According to r2SCAN meta-GGA, an extra O atom at an interstitial site in a stack of monoclinic HfO₂(010) between TiN(001) electrodes (host: monoclinic HfO₂, distance from electrode surface plane: 4.1 Å at interface 1, defects per unit area: 9.4×10¹³ cm⁻²) (remark: one site in one model; includes another atom's leaving its site; includes a wider rearrangement of the stack; only its sign was checked against measurements) has a ΔSBH for electrons (positive = increase in effective work function) of 0.70 eV.
At the r2SCAN meta-GGA level, interstitial O in a stack of amorphous HfO2 between W(110) electrodes (2.2 Å from the electrode's outer plane at interface 2, 8.8×10¹³ per cm²) (remark: one site in one model; includes another atom's leaving its site; includes a wider rearrangement of the stack; another form of the defect shifts it differently; only its sign was checked against measurements) shows a ΔSBH for electrons (positive = increase in effective work function) of 0.12 eV.
According to r2SCAN meta-GGA, La on Hf's site in a stack of amorphous HfO2 between Pt(111) electrodes (2.6 Å from the electrode's outer plane at interface 1, at a site bonded to 6 O, 9.9×10¹³ per cm²) (remark: one site in one model; includes another atom's leaving its site; includes a wider rearrangement of the stack; another form of the defect shifts it differently; only its sign was checked against measurements) has a ΔSBH for electrons (positive = increase in effective work function) of -0.03 eV.
At the DFT (PBEsol) level, N on O's site in a stack of orthorhombic Hf0.5Zr0.5O2 between W(001) electrodes (1.9 Å from the electrode's outer plane at interface 1, at a site bonded to 2 Hf + 1 W, 7.5×10¹³ per cm²) (remark: one site in one model; the oxide holds a little charge at the Fermi level; only its sign was checked against measurements) shows a ΔSBH for electrons (positive = increase in effective work function) of 0.06 eV.
At the r2SCAN meta-GGA level, an extra N atom at an interstitial site in a stack of monoclinic ZrO₂(010) between TiN(001) electrodes (interface 1, 2.0 Å from the electrode's surface plane, 9.2×10¹³ /cm²) (remark: one site in one model; the defect moves or rebonds away from this site; only its sign was checked against measurements) shows a ΔSBH for electrons (positive = increase in effective work function) of 0.40 eV.
According to r2SCAN meta-GGA, interstitial Cl in a stack of amorphous Al2O3 between Mo(110) electrodes (2.6 Å from the electrode's outer plane at interface 1, 8.9×10¹³ per cm²) (remark: one site in one model; only its sign was checked against measurements) has a ΔSBH for electrons (positive = increase in effective work function) of 0.20 eV.
According to LAK, substitutional H_O in the a-HfO₂-based stack between TaN(001) electrodes, O excess 4.8 nm⁻² (d = 1.9 Å from the electrode's outermost plane, interface 1, 2 Hf + 1 Ta coordination, 8.0×10¹³ cm^-2) (remark: one site in one model; the defect moves or rebonds away from this site; only its sign was checked against measurements) has a ΔSBH for electrons (positive = increase in effective work function) of 0.08 eV.
According to r2SCAN meta-GGA, Cl on C's site in a stack of monoclinic HfO₂(001) between Ti₃AlC(001) electrodes (within the electrode, d = 0.8 Å from interface 1, site with 6 Ti bonds, 7.5×10¹³ cm^-2) (remark: one site in one model; the defect moves or rebonds away from this site; includes a wider rearrangement of the stack; only its sign was checked against measurements) has a ΔSBH for electrons (positive = increase in effective work function) of 0.05 eV.
According to r2SCAN meta-GGA, substitutional F on the N site in the TiN(111)/orthorhombic Hf₀.₅Zr₀.₅O₂/TiN(111) stack with 5.6 extra O atoms per nm² (within the electrode, d = 1.0 Å from interface 1, site with 6 Ti bonds, 6.3×10¹³ cm^-2) (remark: one site in one model; the oxide holds a little charge at the Fermi level; only its sign was checked against measurements) has a ΔSBH for electrons (positive = increase in effective work function) of 0.03 eV.